{"formula": "ottemannite Sn₂S₃", "xc": "r2SCAN+rVV10", "theoretical lowest direct bandgap including spin-orbit interaction [eV]": 0.91}
{"formula": "PbZrO4", "sg": "I41/a", "case": "(112) surface, ending in 2 O over O", "xc": "DFT-r2SCAN", "surface formation energy [J m-2]": 1.07}
{"formula": "MgHg2CdTe4", "sg": "I-42m", "case": "Pm on Hg's site", "xc": "r2SCAN+rVV10 with HSE06 band edges", "remark": "4f levels left out", "charge-state transition level (0/+) referenced to the VBM [eV]": 1.11, "charge-state transition level (0/+) under the CBM [eV]": 0.01}
{"formula": "Y2NiCu", "sg": "Amm2", "case": "(100) surface, ending in YNi over YCu", "xc": "DFT-r2SCAN", "vacuum work function [eV]": 3.22}